DFT results

| Compound | Space group | System | Functional | Remark | Result |
|---|---|---|---|---|---|
| clean Ge(111)-2x2, adatom model | - | reaction SiH2Cl2(g) → SiHCl2* + H* (dissociative adsorption; SiHCl2 goes to the Ge rest atom and H to the Ge adatom) at an adatom and the nearest rest atom (bare Ge and bare Ge), 1.66 nm² surface cell | r2SCAN+rVV10 | not checked against measurements | adsorption energy before reaction (negative if bound) -0.38 eV; E(product) − E(separated reactants) -0.27 eV; energy change from the separated reactants to the product, at the best site located -0.93 eV |
| pristine Ru(0001) compared with an amorphous Si3N4 surface carrying 4.3 NH2 and 4.3 NH groups per nm² | - | initial uptake of bis(ethylcyclopentadienyl)ruthenium after the inhibitor C6H6 (100 Pa; a full layer wherever it stays), partial pressure of the precursor: 10 Pa | transition-state theory on rev-vdW-DF2//r2SCAN+rVV10 (no better than guessing on published processes) | this method missed its lab check on sticking probabilities; first steps on ideal surfaces, not a film's selectivity; one patch of a glass that a learned potential made; the slab has a lower form; this approach missed its lab check on selectivity; uptake on Ru(0001) is rough; uptake on Si3N4 is rough | log10 of the uptake rate ratio of Ru(0001) to Si3N4 at 150 °C 8.3 |
| amorphous phase of In-Ga-Zn-O with 10:1:1 cation stoichiometry | - | O atom (bonded to 4 In; 3.76 Å from the defect) at interstitial H (charge -1; as a hydroxyl; nearest metals In at 2.6 Å, Zn at 2.6 Å, In at 2.7 Å, In at 2.8 Å and Zn at 2.9 Å) | r²SCAN | not checked against measurements; a learned potential made the glass; it may ionize in a larger cell; metals trap two of the electrons, and in HSE06 such forms are almost never as stable as charge +1; without the cell's charged background, about 0.2 eV higher per unit of positive charge; with the core hole its sign may differ | O 1s binding energy shift in the initial-state approximation, relative to the O mean in the pristine film -0.04 eV; O 1s binding energy shift in the initial-state approximation, relative to the same atom without the defect -0.07 eV |
| zincblende Si0.5Ge0.5 | - | Cd-for-Si substitution, ordered compound, not a random alloy, M_tot(q = 0) = 2 μB, M_tot(q = -1) = 1 μB | DD-r2SCAN | the spin is unsure; such values missed their lab check | lattice relaxation energy in charge state 0, starting from the relaxed structure of charge state -1 0.06 eV; Huang-Rhys parameter for charge state 0, from the relaxed geometry of charge state -1 4.4; effective phonon energy at charge 0, 0/-1 configuration coordinate 13 meV; lattice relaxation energy in charge state -1, starting from the relaxed structure of charge state 0 0.09 eV; Huang-Rhys parameter for charge state -1, from the relaxed geometry of charge state 0 4.7; effective phonon energy at charge -1, 0/-1 configuration coordinate 18 meV |
| Cu_i in amorphous ZnSnO3 | - | ensemble mean over amorphous models, lowest-energy site in each | DD-PBE0 on r2SCAN geometries | not checked against measurements; a learned potential made the glass; charge or spin leaves the guest in some cells; an electronic state is unsure; a charge between them is left out, as it didn't stay on the guest | transition level (+1/-1) above Ev 2.68 eV |
| gas-phase reaction W(C6H6)2 → W(C6H6) + C6H6 | - | - | ωB97M-V//PBE0-D3(BJ) | not checked against measurements; a ground state's spin is unsure | ΔH_298K of reaction 388.7 kJ mol⁻¹ |
| AlCl3 on GaN(0001) carrying Cl at a 3:4 ratio to the top Ga atoms | - | molecular adsorption, coverage 0.95 nm⁻² | ωB97M-V//r2SCAN+rVV10 | not checked against measurements; the slab has an unscreened polarization field; counts from the monomer, though the vapour can be largely dimers | E_ads (negative for stable adsorption) -0.60 eV |
| amorphous InGaZnO4 of low density (5.24 g/cm³) | - | Zn atom (neighbours O at 1.88, 1.92, 2.07 and 2.18 Å; H at 1.74 Å; nearest metal Zn at 2.72 Å; 1.74 Å from the defect) at an O vacancy holding two H (charge +1; as two H on metals; the missing O was bonded to 2 In and 2 Zn; nearest metals In at 2.0 Å, In at 2.2 Å, Zn at 2.2 Å, Zn at 2.3 Å and Ga at 3.4 Å) | r²SCAN | a learned potential made the glass; this form is never the stable one in HSE06 | site-projected s spin magnetisation (PAW sphere) -0.012 electrons; p contribution to the atom's net spin in its projector augmented-wave (PAW) sphere -0.001 electrons; d-orbital spin population in the atom's PAW sphere 0.086 electrons |
| rutile TiO2 with 2 Al for Ti and 1 O vacancy in 8 formula units | - | lowest arrangement found, (001) film at -2% biaxial strain, space group Cm, the ideal rutile cell's axes a ≤ b, single domain at 0 K and fixed strain | r2SCAN+rVV10 with PBEsol's Born charges and ε∞ | this method missed its lab check; undoped rutile TiO2 comes out much too soft | out-of-plane differential permittivity averaged over fields from −1 to +1 MV/cm 62.0; electric-field-induced polarisation at 1 MV/cm along the stiffer of the two film-normal directions 5.18 μC/cm²; capacitive energy density at 1 MV/cm (E ⊥ film plane, stiffer bias direction) 2.52 J/cm³ |
| 6-atom Co cluster on TiN(111) capped by 1 ML NH occupying the N sites of the following layer | - | lowest in energy among the heaped or upright isomers | r2SCAN+rVV10 | an idealized termination | shortest intracluster Co–Co distance 2.35 Å; minimum distance to surface N atoms 1.88 Å; net Bader charge of the cluster 1.59 e; net Hirshfeld spin moment of the cluster 6.9 μ_B; adhesion energy relative to the free cluster frozen in its supported geometry (positive = bound) 6.56 eV |
| amorphous SiO2 on amorphous InGaZnO4 | - | O atom (bonded to 2 In at 1.97 to 2.01 Å and 1 Zn at 1.98 Å; 3.7 Å from the defect's centre; 1.0 Å into the amorphous InGaZnO4 from the interface) at an O vacancy with added H (charge +2; spin moment 1 μB; 1.4 Å into the amorphous InGaZnO4 from the interface) in a stack | PBEsol ΔSCF on HSE06 geometries | atoms' shifts narrowly missed their lab check; one small model of the interface; the mean of any spin-split line; includes a wider rearrangement of the stack; atoms move off their sites; the passivant doesn't stay bonded at the defect | core-level shift (CLS) of O 1s from its mean binding energy inside the pristine (defect-free) amorphous InGaZnO4 0.17 eV |
| bixbyite indium(III) oxide | Ia-3, no. 206 | Mg-for-In substitution next to a Si-for-In substitution, charge 0, on the In site with 6 O at 2.13 to 2.23 Å, atom: O with 1 Si at 1.66 Å and 2 In at 2.36 Å, 1.7 Å from the defect | r²SCAN | - | O Bader charge q (ground state) -1.52 e; change in O Bader charge relative to the perfect crystal -0.23 e |
| cyclo[C(CH2CH3)CH2CH2CH2CH2] adsorbate on the Si-terminated IrSi(011) facet (axes b < a < c) | - | - | RPBE//rev-vdW-DF2 | the same calculation in rev-vdW-DF2 missed its lab check | formation energy w.r.t. CH4(g) + H2(g) 6.32 eV |
| gas-phase reaction MoCl4 → MoCl3 + Cl | - | - | a collision-limit estimate on ωB97M(2)//PBE0-D3(BJ) with Lindemann falloff | not checked against measurements | log10(k_max / s⁻¹) at 300 °C in 100 Pa N2, with k_max an upper bound on the rate constant -14.1 |
| wurtzite AlN alloyed with Mg and Sn at 8.33% and 8.33% of the cation sites, respectively | - | cell and ions relaxed to zero stress, one Al40Mg4Sn4N48 SQS cell, single ferroelectric domain | r2SCAN+rVV10 | not checked against measurements | elastic stiffness coefficient c11 (Voigt notation) 368 GPa; elastic stiffness coefficient c12 (Voigt notation) 133 GPa; elastic stiffness coefficient c13 (Voigt notation) 106 GPa; elastic stiffness coefficient c33 (Voigt notation) 337 GPa; elastic stiffness coefficient c44 (Voigt notation) 109 GPa |
| a-SiN:H with 20 at.% H (Si44N62H26 model) | - | one N2 molecule, at the critical doorway of a single cell, a ring made of 8 Si and 8 N, centred 1.37 Å from the nearest atom in the unperturbed glass structure, closest approach (N–H) of 2.02 Å | r2SCAN on r2SCAN+rVV10 geometries | not checked against measurements; the glass is a bond-switching model; for the intact gas, which may also react with the glass | permeation barrier (highest point on the lowest-barrier path through the glass, relative to the free gas) 2.40 eV; diffusion activation energy ED (maximum along the most favourable pathway through the glass, measured from the most stable site) 2.00 eV |
| MgO (magnesium oxide) | - | Zn-for-Mg substitution, electrically neutral, 1x10^20 defects/cc | r2SCAN + T-matrix and Boltzmann transport | this method missed its lab check | lattice thermal conductivity κL at 300 K for a boundary mean free path of 20 nm 18.2 W/(m K); lattice thermal conductivity κL at 300 K for a boundary mean free path of 100 nm 28.5 W/(m K); lattice thermal conductivity κL at 300 K for a boundary mean free path of 1000 nm 37.7 W/(m K) |
| bare Pt(111) | - | tetrakis(dimethylamido)hafnium adsorbed on a full inhibitor layer of acetylacetone (enol) (bound by Hacac → C5H7O2* + ½ H2; 2.4 per nm²), 1.67 nm² cell | r2SCAN+rVV10 | - | shortest distance from the molecule's Hf to an inhibitor's O 2.53 Å; elevation of the precursor's Hf above the highest non-hydrogen atom of the undisturbed layer 2.6 Å; adsorbate net charge from Bader analysis 0.13 e |
| cubic scandia | - | interstitial P | r²SCAN | the guest may have taken a host atom's site | Bader charge of the P atom in charge state -3 -1.44 e |
| H-precovered Rh(111) slab (7.6 H atoms/nm²) with adsorbed Rh(acac)3 | - | 1.57 nm² cell, acac: acetylacetonate | rev-vdW-DF2 | this method missed its lab check on clean surfaces | adsorption energy (negative values indicate binding) -2.21 eV; adsorption energy relative to that on the clean surface (positive = destabilized) 0.23 eV |
| hydroxylated w-ZnO(0001) with 5.6 bridging OH nm⁻² | - | butanethiol adsorbed, supercell area 1.08 nm², p_gas = 10 Pa | transition-state theory on HSE06-D3(BJ)//r2SCAN+rVV10 | not checked against measurements; includes a rearrangement of the surface; the polar slab has an unscreened field | log10 of the equilibrium site occupancy (fraction of sites) by the intact molecule at 250 °C, neglecting reactions -5.2 |
| gas-phase reaction Ge(nPr)4 → GeH(nPr)3 + propene | - | - | ωB97M-V//PBE0-D3(BJ) | not checked against measurements | ΔH_298K for the reaction 107.4 kJ mol⁻¹; reaction Gibbs energy, ΔrG, at T = 298 K and p = 1 bar 51 kJ mol⁻¹; reaction Gibbs energy, ΔrG, at T = 500 K and p = 1 bar 10 kJ mol⁻¹; reaction Gibbs energy, ΔrG, at T = 700 K and p = 1 bar -30 kJ mol⁻¹ |
| ZnSe (zinc selenide) | F-43m, no. 216 | 1/2[1-10](111) slip, shuffle set, n = 2×10²⁰ cm⁻³ | HSE06 on r2SCAN geometries | not checked against measurements | unstable stacking fault energy γ_usf with in-plane relaxation also allowed 729 mJ/m² |
| initially bare InP(110) surface at HF coverage of 4.1 nm⁻² | - | 1.47 nm² surface cell | r2SCAN+rVV10 | a rebuilt layer, which a real surface needn't reach | mean atoms-in-molecules (AIM) charge by Bader partitioning for added H with P coordination number 1 -0.47 e; average H–P bond length of added H bonded to 1 P 1.420 Å |
| tetragonal STO | I4/mcm, no. 140 | Al-for-Ti substitution, charge 0, spin 1/2, about C1 symmetry, nucleus: O with 1 Al at 1.91 Å, 1 Ti at 1.91 Å and 3 Sr at 2.74 to 2.78 Å, 2.62 Å from the atom with the most spin | HSE06 | this charge is never the stable one; some of the distortion may be the host's own | smallest-magnitude principal value of the ¹⁷O hyperfine tensor 0.00 MHz; oxygen-17 hyperfine interaction tensor eigenvalue with the middle absolute value 0.21 MHz; principal component of A(¹⁷O) with the largest absolute value -34.9 MHz; core-polarisation term of the isotropic ¹⁷O HFCC 9.94 MHz |
| (0001)-oriented wurtzite AlN between short-circuited (110)-oriented NiSi2 electrodes | - | 8 cation layers thick, fluorite-structure NiSi2 strained to match the film, single domain with abrupt interfaces | r2SCAN+rVV10 | not checked against measurements; an electrode reconstructed | P⊥ (E = 0, mid-film structure, vs. layered hexagonal) 137.1 μC/cm²; electric displacement D at the film center 138.7 μC/cm²; out-of-plane lattice strain in the center of the film relative to bulk under the same in-plane strain 0.3 % |
| gas-phase dissociation TiCpBr2 → TiBr2 + Cp | - | - | ωB97M-V//ωB97X-D3(BJ) | not checked against measurements | bond cleavage energy at 0 K 3.91 eV |
| reaction of adsorbed Al(CH3) with adsorbed H to form adsorbed Al and adsorbed CH4 on Ni(111) | - | - | harmonic transition-state theory on r2SCAN+rVV10//rev-vdW-DF2 | the same calculation in rev-vdW-DF2 missed its lab check on barriers | log₁₀(k1/s⁻¹), forward step, per site with θ = 1 for each adsorbed reactant, T = 200 °C -8.4; log₁₀(k1/s⁻¹), forward step, per site with θ = 1 for each adsorbed reactant, T = 300 °C -4.7; log₁₀(k1/s⁻¹), forward step, per site with θ = 1 for each adsorbed reactant, T = 400 °C -2.1; log10 of the reverse rate coefficient in s⁻¹ per surface site at 300 °C, for unit coverages of the reacting species 1.7 |
| detachment of acac from BH in BHOC(CH3)(CHC(CH3)(O))* on Mo(111), with both fragments remaining adsorbed | - | acac: acetylacetonate | r2SCAN+rVV10//rev-vdW-DF2 | the same calculation in rev-vdW-DF2 missed its lab check; the barrier may be too low, as DFT didn't follow the whole path | Ea from the adsorbed reactant 0.74 eV |
| amorphous SiO2 surface bearing 4.1 OH groups per nm² | - | tricarbonyl(2,3-dimethylbutadiene)ruthenium adsorbed on a full inhibitor layer of (dimethylamino)trimethylsilane (bound by SiMe3(NMe2) + H* → SiC3H9* + C2H7N; 2.8 per nm²), 1.45 nm² supercell | r2SCAN+rVV10 | one patch of a glass that a learned potential made; the slab has a lower form | shortest intermolecular H···H contact (molecule to inhibitor) 2.17 Å; elevation of the precursor's Ru above the highest non-hydrogen atom of the undisturbed layer 2.4 Å; adsorbate net charge from Bader analysis -0.01 e |
| AlN(10-10) with one NH2 adsorbed at each top-layer Al site and one H at each top-layer N site | - | surface N atom (bonded to H and Al, and to Mo of the adsorbate; level with the adsorbate-free surface's top heavy atom) beside the adsorbed product of the step N-H* + MoO2Cl2 → N-MoO2Cl* + HCl, adsorption density 1.08 nm⁻² | r2SCAN ΔSCF on r2SCAN+rVV10 geometries | its lab check passed, but had no case like this; the product may have lower forms | N 1s BE (vs. E_vac of the adsorbate-free surface, one-point calibration to experiment) 401.32 eV; EB(N 1s) − EB(substrate N 1s) 0.46 eV; initial-state N 1s chemical shift referenced to the substrate signal 0.41 eV; final-state term of ΔEB(N 1s) relative to the substrate peak 0.05 eV |
| Ga2O3 (amorphous) | - | O atom (bonded to 3 Ga; 3.23 Å from the defect) at interstitial H (charge +1; as a hydroxyl; nearest metals Ga at 2.5 Å, Ga at 2.7 Å, Ga at 2.8 Å, Ga at 2.8 Å and Ga at 2.8 Å) | r²SCAN | such values missed their lab check; a learned potential made the glass | ¹⁷O quadrupolar coupling constant C_Q 6.60 MHz; EFG asymmetry parameter η 0.19 |